compound & system & functional & remark & result \\
\hline
β-Si$_3$N$_4$(0001) (6.0 OH/nm², 6.0 NH/nm²) after uptake of 4.0 HF/nm² & removal of one surface atom as NH3(g), 1.50 nm² supercell & r2SCAN+rVV10 & not checked against measurements; a rebuilt layer, which a real surface needn't reach; an upper bound; the starting surface has a lower form & removal energy (at the easiest site found, with any ligands taken from the surface) 0.53 eV \\
the product complex of the gas-phase protolysis Ir(Me-amd)(CO)2 + HI → IrI(CO)2 + HMe-amd & singlet; HMe-amd: N,N'-dimethylacetamidine, Me-amd: N,N'-dimethylacetamidinate & PBE0-D3(BJ)//ωB97X-D3(BJ) & not checked against measurements & enthalpy at 298 K relative to the separated reactants -159.9 kJ/mol \\